Q: What does r²SCAN give for monoclinic SrZnSn<sub>2</sub> intermetallic in P2<sub>1</sub>/m, no. 11?
A: The absorptive part of the interband relative permittivity at 0.5 eV is 27, the absorptive part of the interband relative permittivity at 0.75 eV is 21, the absorptive part of the interband relative permittivity at 1 eV is 16, the absorptive part of the interband relative permittivity at 1.25 eV is 16, the absorptive part of the interband relative permittivity at 1.5 eV is 13 and the absorptive part of the interband relative permittivity at 2 eV is 17.

Q: What does r²SCAN give for body-centered cubic tin?
A: The absorptive part of the interband relative permittivity at 0.5 eV is 26, the absorptive part of the interband relative permittivity at 0.75 eV is 26, the absorptive part of the interband relative permittivity at 1 eV is 29, the absorptive part of the interband relative permittivity at 1.25 eV is 31, the absorptive part of the interband relative permittivity at 1.5 eV is 27 and the absorptive part of the interband relative permittivity at 2 eV is 24.

Task: estimate the r²SCAN result for monoclinic FeNi<sub>3</sub> intermetallic in C2/m, no. 12.
Answer: absorptive part of the interband relative permittivity at 3 eV 14 and absorptive part of the interband relative permittivity at 5 eV 4.9

Task: estimate the r²SCAN result for orthorhombic RhRuO<sub>4</sub> (rhodium ruthenium oxide) in Cmmm, no. 65.
Answer: absorptive part of the interband relative permittivity at 3 eV 9.1 and absorptive part of the interband relative permittivity at 5 eV 5.6